DFT results

| compound | space group | functional | density of states within about 0.4 eV of the Fermi energy [states/eV per atom] | electron spin polarization in an energy window around E<sub>F</sub> [%] | largest local spin magnetic moment μ<sub>spin</sub> [μB] |
|---|---|---|---|---|---|
| TmPtSb | F-43m, no. 216 | GGA-PBEsol | 2.467 | -83.33 | 1.515 |